{"compound": "SrTiO3 perovskite", "system": "(001) film at -2% biaxial strain, space group I4cm, pseudocubic axes a ≤ b, single domain at 0 K and fixed strain", "method": "r²SCAN+rVV10 with PBEsol's Born charges and ε∞", "remark": "this method missed its lab check; the cell is polar, so this may be a frozen ferroelectric's response; r2SCAN+rVV10 missed a lab check of how strain shifts anatase's soft mode; omits the quantum motion that keeps real SrTiO3 non-polar", "field-induced polarization perpendicular to the film at 1 MV/cm, for the softer field polarity [μC/cm2]": 6.79, "volumetric energy storage density (ESD) at 1 MV/cm across the film thickness in the softer bias polarity [J/cm³]": 3.84}
{"compound": "Zr-alloyed SrTiO3 perovskite with 1 Zr on the Ti sublattice per 4 formula units", "system": "(001) film at +2% biaxial strain, space group P1, pseudocubic axes a ≤ b, single domain at 0 K and fixed strain", "method": "r²SCAN+rVV10 with PBEsol's Born charges and ε∞", "remark": "this method missed its lab check; for one orientation of the dopants; seems to include a switch that may be irreversible; the cell is polar, so this may be a frozen ferroelectric's response; r2SCAN+rVV10 missed a lab check of how strain shifts anatase's soft mode; omits the quantum motion that keeps real SrTiO3 non-polar", "field-induced polarization perpendicular to the film at 1 MV/cm, for the softer field polarity [μC/cm2]": 23.11, "volumetric energy storage density (ESD) at 1 MV/cm across the film thickness in the softer bias polarity [J/cm³]": 2.52}